Computed values

Ag4BaSb2Sn2 [I4/mmm, no. 139]
functional: r2SCAN+rVV10
mean atomic volume: 25 Å³/atom

K2RhTl [Fm-3m, no. 225]
functional: r²SCAN
net magnetization: 0.0 μB per atom